Calculated properties

With HSE06 hybrid DFT, we obtain for the point defect Ag(Ti) in tetragonal perovskite barium titanate (remark: the perfect host is probably unstable at 0 K) a distance from the Ag atom to its nearest neighbour, O (charge -2) of 2.13 Å, a displacement of the Ag atom from the lattice site (charge -2) of 0.12 Å, a distance from the Ag atom to its nearest neighbour, O (charge -3) of 2.25 Å and a displacement of the Ag atom from the lattice site (charge -3) of 0.02 Å. With HSE06 hybrid DFT, we obtain for Ag on Nb's site in B-Nb2O5 (C2/c) a distance from the Ag atom to its nearest neighbour, O (charge +6) of 2.03 Å, a displacement of the Ag atom from the lattice site (charge +6) of 0.09 Å, a distance from the Ag atom to its nearest neighbour, O (charge +5) of 2.04 Å, a displacement of the Ag atom from the lattice site (charge +5) of 0.14 Å, a distance from the Ag atom to its nearest neighbour, O (charge +1) of 1.95 Å and a displacement of the Ag atom from the lattice site (charge +1) of 0.42 Å. Calculations on the point defect Ag(Y) in YAG (YAG) (Ia-3d) with HSE06 hybrid DFT yield a distance from the Ag atom to its nearest neighbour, O (charge -1) of 2.22 Å, a displacement of the Ag atom from the lattice site (charge -1) of 0.16 Å, a distance from the Ag atom to its nearest neighbour, O (charge -2) of 2.46 Å and a displacement of the Ag atom from the lattice site (charge -2) of 0.00 Å. Calculations on the point defect Agᵢ in orthorhombic perovskite lead zirconate (Pbam) with r2SCAN meta-GGA yield a distance from the Ag atom to its nearest neighbour, O (charge +3) of 2.01 Å, a distance from the Ag atom to its nearest neighbour, O (charge +1) of 2.17 Å and a distance from the Ag atom to its nearest neighbour, O (charge -1) of 2.44 Å.